First-principles data

According to DFT-HSE06, CuScS2 (No. 113) has an E_f of -1.49 eV atom⁻¹.
At the DFT-PBEsol level, Al4FeMn3 (No. 123) ((110) plane strained biaxially by +3%) shows a lowest q = 0 optical phonon frequency ν_opt (minus sign if imaginary) of 110.8 cm^-1.
At the DFT-PBEsol level, WNb2B6 (No. 166) shows an aggregate shear-wave velocity V_S of 4.636 km s⁻¹ and a θ_D from the mean sound velocity of 737.8 K.
At the r2SCAN+SOC level, Zn2Ti (No. 164) shows a calculated E_gap of 0.00 eV.
According to DFT-PBEsol, Pb2FeLiO6 (No. 146) (remark: without LO-TO splitting) has a top zone-centre optical mode of 589 cm^-1.
According to Stillinger-Weber (force field), ZnSe (+0.5% strain applied along the [110] axis) has an E_strained − E_unstrained of 0.132 meV atom⁻¹ and an applied uniaxial stress (σ > 0 for tension) of 0.360 GPa.
According to DFT-PBEsol, SrBiSbSnO6 (No. 146) (remark: doubtful: the cell and its end members may not have kept one structure) has an energy relative to the composition-weighted average of SrBi2SnO6 and SrSb2SnO6 in their R3 forms of 24.50 meV atom⁻¹.
At the DFT-PBEsol level, ordered Sn0.25Si0.375Ge0.375 (No. 6) shows an incompressibility of 67 GPa.
At the DFT-HSE06 level, Pb4Se2TeS (Cm) shows an average volume per atom of 29.9 Å³ per atom.
At the DFT-HSE06 level, AgBa2NaBr6 (No. 146) shows a calculated E_gap of 4.37 eV.
At the DFT-PBEsol level, RhTa5 (No. 123) ((001) plane strained biaxially by +1%) (remark: without LO-TO splitting) shows a top zone-centre optical mode of 186 cm^-1.
According to DFT-r2SCAN, FeAlSr6O2 (No. 225) (-1.5% strain applied along the [111] axis) (remark: doubtful: the cells may be in different spin or electronic states, so their differences needn't come from the stated change) has an E_strained − E_unstrained of -30.46 meV atom⁻¹.
At the DFT-PBEsol level, HfTi2C3 (P3m1) (remark: without LO-TO splitting) shows a top zone-centre optical mode of 681 cm^-1.
According to DFT-PBEsol, Ni2RuW (No. 139) has a lowest q = 0 optical phonon frequency ν_opt (minus sign if imaginary) of 122.7 cm^-1, a phonon-limited in-plane resistivity ρ_ab at 300 K of 37.38 uOhm cm, a phonon-limited electrical resistivity ρ_c at 300 K of 31.03 uOhm cm, an EPC constant λ of 0.538 and an electronic mean free path ℓ at 300 K of 3.305 nm.
At the SevenNet-0 (machine-learned potential) level, CdNaCs2F6 (No. 225) (remark: without LO-TO splitting) shows a top zone-centre optical mode of 344 cm^-1.
At the r2SCAN+D4 level, AsSI (No. 11) shows an E_f of -0.31 eV atom⁻¹.